Simulation summary

When a neutral Se vacancy (next to 3 Hg) in rhombohedral HgSe2Sn (R3m) (28-atom cell, from the pure elements) is calculated with LDA (remark: doubtful: it includes the strain energy of another functional's geometry), the formation energy is 1.07 eV.

When substitutional F on the O site (site 1 of 3) in orthorhombic ordered Sn0.25Ge0.75O2 (Cmmm) (1 in 16) is calculated with r2SCAN, the lattice parameter along the a axis is 6.455 Å, the b is 6.425 Å, the c-axis lattice parameter is 6.010 Å, the avg. dopant–NN distance (3 neighbors) is 2.106 Å and the ΔV_atom/V_atom is 3.614 %.

When the (1 1 0) cubic Br6Cs2Ge surface (Fm-3m) (7.5 Å film) is calculated with PBEsol+D3, the ionisation energy is 6.22 eV.

When TaRh3 (P63/mmc) is calculated with HISS, the theoretical Eg is 0.00 eV.